Li3LaAs2 in P-3m1, (10-10) surface, 11.2 Å film; DFT-HSE06; theoretical E_gap 0.78 eV